Computed values

Compound & Symmetry & System & Functional & Remark & Result \\
\hline
cubic zirconium monocarbide (ZrC) & #225 & pure shear stress on the (110) plane in the [1$\bar{1}$0] direction & r2SCAN & past the first instability in r2SCAN & stored elastic energy under 35% shear deformation 603.7 meV atom⁻¹ \\
cubic trinickel silicide (Ni$_3$Si) & #221 & L12-ordered, fully relaxed [110] tensile test & r2SCAN & past the first instability in r2SCAN & energy relative to the unstrained structure at 5% tensile strain 21.2 meV atom⁻¹; energy relative to the unstrained structure at 7.5% tensile strain 42.1 meV atom⁻¹; energy relative to the unstrained structure at 8.1% tensile strain 47.7 meV atom⁻¹; energy relative to the unstrained structure at 8.8% tensile strain 53.6 meV atom⁻¹; energy relative to the unstrained structure at 9.3% tensile strain 58.7 meV atom⁻¹; energy relative to the unstrained structure at 10% tensile strain 65.5 meV atom⁻¹ \\
hexagonal hafnium metal (Hf) & #194 & pure shear stress on the (10$\bar{1}$0) plane in the [$\bar{1}$2$\bar{1}$0] direction & r2SCAN & - & stored elastic energy under 1.4% shear deformation 0.8 meV atom⁻¹; stored elastic energy under 3.5% shear deformation 5.2 meV atom⁻¹; stored elastic energy under 7% shear deformation 20.0 meV atom⁻¹; stored elastic energy under 8.8% shear deformation 30.5 meV atom⁻¹; stored elastic energy under 10.5% shear deformation 42.4 meV atom⁻¹; stored elastic energy under 11.2% shear deformation 47.0 meV atom⁻¹ \\
germanium (Ge) & #227 & ordered substitutional alloy with In occupying 1/16 of the Ge sites, cell formula Ge$_{15}$In, SG F$\bar{4}$3m, charge 0, shear plane (111), shear direction [11$\bar{2}$], other σ$_{ij}$ = 0 & r2SCAN & - & stored elastic energy under 21% shear deformation 92.6 meV atom⁻¹; stored elastic energy under 24.5% shear deformation 121.1 meV atom⁻¹; stored elastic energy under 25.9% shear deformation 132.7 meV atom⁻¹; stored elastic energy under 28% shear deformation 150.2 meV atom⁻¹; stored elastic energy under 31.5% shear deformation 179.1 meV atom⁻¹; stored elastic energy under 35% shear deformation 207.7 meV atom⁻¹ \\
PdSi & Pnma & MnP-type structure, axes b < a < c, in shear on (001) along [010], other stresses relaxed & r2SCAN & the structure may change to another form before the highest stress; past the first instability in r2SCAN & stored elastic energy under 17.5% shear deformation 87.7 meV atom⁻¹; stored elastic energy under 21% shear deformation 112.3 meV atom⁻¹; stored elastic energy under 24.5% shear deformation 137.9 meV atom⁻¹; stored elastic energy under 26.6% shear deformation 154.3 meV atom⁻¹; stored elastic energy under 28% shear deformation 164.5 meV atom⁻¹; stored elastic energy under 29.8% shear deformation 178.3 meV atom⁻¹ \\
AlAs & F-43m & in compression along [100], other stresses relaxed & r2SCAN & - & E$_{strain}$ at 0.8% compressive strain 0.4 meV atom⁻¹; E$_{strain}$ at 2% compressive strain 2.2 meV atom⁻¹; E$_{strain}$ at 4% compressive strain 8.8 meV atom⁻¹; E$_{strain}$ at 6% compressive strain 19.3 meV atom⁻¹; E$_{strain}$ at 8% compressive strain 33.5 meV atom⁻¹; E$_{strain}$ at 10% compressive strain 50.9 meV atom⁻¹ \\
orthorhombic Cu$_3$Sn & #59 & D0ₐ-type (b < c < a), shear on the (010) plane in the [001] direction, all other stresses relaxed to zero & r2SCAN & - & stored elastic energy under 1.4% shear deformation 0.5 meV atom⁻¹; stored elastic energy under 3.5% shear deformation 3.0 meV atom⁻¹; stored elastic energy under 7% shear deformation 11.4 meV atom⁻¹; stored elastic energy under 8.8% shear deformation 17.2 meV atom⁻¹; stored elastic energy under 10.5% shear deformation 24.1 meV atom⁻¹; stored elastic energy under 12.2% shear deformation 31.4 meV atom⁻¹ \\
cubic nickel disilicide (NiSi$_2$) & #225 & C1 (fluorite) structure, fully relaxed tensile deformation in the [100] direction & r2SCAN & past the first instability in r2SCAN & energy relative to the unstrained structure at 40% tensile strain 458.4 meV atom⁻¹; energy relative to the unstrained structure at 42.5% tensile strain 505.1 meV atom⁻¹; energy relative to the unstrained structure at 45% tensile strain 552.9 meV atom⁻¹; energy relative to the unstrained structure at 47.5% tensile strain 601.5 meV atom⁻¹; energy relative to the unstrained structure at 50% tensile strain 651.2 meV atom⁻¹; energy relative to the unstrained structure at 52.5% tensile strain 701.7 meV atom⁻¹ \\
tetragonal silicon dioxide (SiO$_2$) & #92 & α-cristobalite type, shear plane (010), shear direction [100], other stresses relaxed to zero & r2SCAN & - & stored elastic energy under 21% shear deformation 53.2 meV atom⁻¹; stored elastic energy under 24.5% shear deformation 72.0 meV atom⁻¹; stored elastic energy under 28% shear deformation 93.5 meV atom⁻¹; stored elastic energy under 31.5% shear deformation 117.8 meV atom⁻¹; stored elastic energy under 35% shear deformation 144.9 meV atom⁻¹; stored elastic energy under 38.5% shear deformation 175.6 meV atom⁻¹ \\
tetragonal titania (TiO$_2$) & #141 & anatase, (001)[010] shear, remaining stresses relaxed to zero & r2SCAN & past the first instability in r2SCAN & stored elastic energy under 21% shear deformation 59.1 meV atom⁻¹; stored elastic energy under 24.5% shear deformation 74.3 meV atom⁻¹; stored elastic energy under 26.2% shear deformation 82.0 meV atom⁻¹; stored elastic energy under 28% shear deformation 89.0 meV atom⁻¹ \\
hexagonal cobalt metal (Co) & #194 & uniaxial deformation normal to the (10$\bar{1}$0) planes, Poisson effect suppressed & PBEsol & past the first instability in PBEsol & energy relative to the unstrained structure at 15% tensile strain 205.9 meV atom⁻¹; energy relative to the unstrained structure at 18% tensile strain 274.4 meV atom⁻¹; energy relative to the unstrained structure at 21% tensile strain 346.3 meV atom⁻¹; energy relative to the unstrained structure at 24% tensile strain 420.2 meV atom⁻¹; energy relative to the unstrained structure at 27% tensile strain 495.4 meV atom⁻¹; energy relative to the unstrained structure at 30% tensile strain 570.7 meV atom⁻¹ \\
cubic beryllium selenide (BeSe) & #216 & under uniaxial tension along [100], all other stress components relaxed & r2SCAN & past the first instability in r2SCAN & energy relative to the unstrained structure at 30% tensile strain 486.5 meV atom⁻¹; energy relative to the unstrained structure at 32.5% tensile strain 563.2 meV atom⁻¹; energy relative to the unstrained structure at 35% tensile strain 643.5 meV atom⁻¹; energy relative to the unstrained structure at 37.5% tensile strain 727.0 meV atom⁻¹; energy relative to the unstrained structure at 40% tensile strain 813.3 meV atom⁻¹; energy relative to the unstrained structure at 42.5% tensile strain 901.8 meV atom⁻¹ \\
hexagonal indium(III) nitride (InN) & #186 & wurtzite, uniaxial tension along [2$\bar{1}$$\bar{1}$0], all other stress components relaxed & r2SCAN & - & energy relative to the unstrained structure at 1% tensile strain 0.8 meV atom⁻¹; energy relative to the unstrained structure at 2.5% tensile strain 4.6 meV atom⁻¹; energy relative to the unstrained structure at 5% tensile strain 17.8 meV atom⁻¹; energy relative to the unstrained structure at 7.5% tensile strain 38.7 meV atom⁻¹; energy relative to the unstrained structure at 10% tensile strain 66.1 meV atom⁻¹; energy relative to the unstrained structure at 12.5% tensile strain 99.1 meV atom⁻¹ \\
cubic Mo$_3$Al & #223 & structure type Cr$_3$Si, tensile axis ∥ [100], other σ$_{ij}$ = 0 & r2SCAN & past the first instability in r2SCAN & energy relative to the unstrained structure at 20% tensile strain 464.7 meV atom⁻¹; energy relative to the unstrained structure at 22.5% tensile strain 552.9 meV atom⁻¹; energy relative to the unstrained structure at 25% tensile strain 641.8 meV atom⁻¹; energy relative to the unstrained structure at 27.5% tensile strain 730.8 meV atom⁻¹; energy relative to the unstrained structure at 30% tensile strain 819.2 meV atom⁻¹; energy relative to the unstrained structure at 32.5% tensile strain 906.3 meV atom⁻¹ \\
hexagonal Ti$_2$AlC & #194 & MAX structure, stretched along [0001] with every other stress component held at zero & r2SCAN & - & energy relative to the unstrained structure at 15% tensile strain 197.4 meV atom⁻¹; energy relative to the unstrained structure at 17.5% tensile strain 251.8 meV atom⁻¹; energy relative to the unstrained structure at 20% tensile strain 308.1 meV atom⁻¹; energy relative to the unstrained structure at 22.5% tensile strain 365.3 meV atom⁻¹; energy relative to the unstrained structure at 25% tensile strain 422.0 meV atom⁻¹; energy relative to the unstrained structure at 27.5% tensile strain 477.1 meV atom⁻¹ \\
tetragonal tantalum trialuminide (TaAl$_3$) & #139 & D0₂₂, uniaxial deformation normal to (110) with the transverse lattice clamped & r2SCAN & - & energy relative to the unstrained structure at 1.2% tensile strain 2.3 meV atom⁻¹; energy relative to the unstrained structure at 3% tensile strain 13.5 meV atom⁻¹; energy relative to the unstrained structure at 6% tensile strain 49.3 meV atom⁻¹; energy relative to the unstrained structure at 9% tensile strain 101.7 meV atom⁻¹; energy relative to the unstrained structure at 12% tensile strain 165.9 meV atom⁻¹; energy relative to the unstrained structure at 15% tensile strain 238.4 meV atom⁻¹ \\